Calculated properties

## AlIO6Ra (No. 149), neutral O(i) defect, 27-atom cell
r2SCAN results
remark: doubtful: the cell's symmetry or starting geometry may have kept it from a lower structure
maximum atomic displacement in the host lattice: 0.079 Å

## WSn3S5Se3 (Cm), neutral W interstitial, 24-atom cell
r2SCAN results
maximum atomic displacement in the host lattice: 0.353 Å

## Mo2NbO10V (No. 99), neutral C(i) defect, 28-atom cell
r2SCAN results
maximum atomic displacement in the host lattice: 1.067 Å

## FeNi14Si (No. 123), neutral C(i) defect, 32-atom cell
r2SCAN results
maximum atomic displacement in the host lattice: 0.100 Å

## CuInSc (No. 194), neutral Sc(i) defect, 36-atom cell
r2SCAN results
maximum atomic displacement in the host lattice: 1.036 Å

## Co3Fe2Pd3 (No. 115), neutral B(i) defect, 32-atom cell
r2SCAN results
maximum atomic displacement in the host lattice: 0.127 Å

## As3Ga5NP (No. 8), neutral v(Ga) defect (site 2 of 5), 30-atom cell
r2SCAN results
maximum atomic displacement in the host lattice: 0.376 Å

## AgCsKSb (No. 11), neutral Sb(i) defect, 32-atom cell
r2SCAN results
maximum atomic displacement in the host lattice: 0.757 Å

## 1T-PtSe2 (P-3m1), neutral O interstitial, 27-atom cell
r2SCAN+D3(BJ) results
maximum atomic displacement in the host lattice: 0.562 Å

## AlAs2Na3 (No. 72), neutral v(As) defect, 48-atom cell
HSE06 results
maximum atomic displacement in the host lattice: 0.346 Å

## Al6BP7 (No. 160), neutral v(P) defect (site 6 of 7), 42-atom cell
r2SCAN results
maximum atomic displacement in the host lattice: 0.406 Å

## Cd3Se2Te (No. 119), neutral Cd(i) defect, 30-atom cell
HSE06 results
maximum atomic displacement in the host lattice: 0.137 Å